Crystal  Space group  System  Method  Average volume per atom [Å³/atom]
phenacite-type germanium(IV) nitride  -  initial symmetry P63/m  PBEsol  12.4
Ir2PtNiSi4  Pm  +1.2% biaxial strain in the (100) plane  PBEsol  14.1